First-principles data

Calculations on Si-site W at the Si-core Frank partial dislocation of vacancy character in SiC (P6_3mc) (4H polytype, b = 1/4[0001], ξ along ⟨11-20⟩, faulted (0001) plane, lowest-energy core among those searched, 12.3 Å line length per defect) with DFT (r2SCAN) yield a nearest-neighbour distance of W in the bulk, charge state +1 of 1.98 Å, a Löwdin partial charge of W in the bulk for the +1 charge state of 1.18 e and a Hirshfeld moment on the W atom in the bulk crystal (q = +1) of 0.67 Bohr magnetons.

Calculations on interstitial W in amorphous Zr2Al2O7 (defect charge +1, energetically preferred site of each cell, arithmetic mean over cells) with DFT (r2SCAN) (remark: this method missed its lab check; a learned potential made the glass) yield a nearest-neighbour distance from W of 1.98 Å.